DFT results

InP in F-43m, O on P's site at the In core of the 30° Shockley partial, Burgers vector 1/6⟨112⟩, line along ⟨110⟩, glide plane (111), core structure: glide set, with its core atoms paired along the line, one defect per 16.7 Å of line
functional: dielectric-dependent r²SCAN hybrid on r²SCAN geometries
remark: the same calculation in r2SCAN missed its lab check in Si; includes the potential of a charged line, which depends on the cell
segregation energy to the dislocation for charge state +1, sign chosen so that positive means attraction: 0.80 eV

SiC in P6_3mc, Cu on Si's site at the C core of the basal 90° Shockley partial, 4H polytype, Burgers vector 1/3⟨1-100⟩, line along ⟨11-20⟩, glide plane (0001), core structure: glide set, with the single-period reconstruction, one defect per 12.3 Å of line
functional: HSE06 on r²SCAN geometries
remark: the same calculation in r2SCAN missed its lab check in Si
defect–dislocation interaction energy at EF = Eg/2 above the VBM, attraction counted as positive, charge 0 at the core and -1 in bulk: 1.27 eV
segregation energy to the dislocation for charge state +1, sign chosen so that positive means attraction: 2.36 eV
segregation energy to the dislocation for charge state 0, sign chosen so that positive means attraction: 1.61 eV
segregation energy to the dislocation for charge state -1, sign chosen so that positive means attraction: 1.20 eV
segregation energy to the dislocation for charge state -2, sign chosen so that positive means attraction: 1.00 eV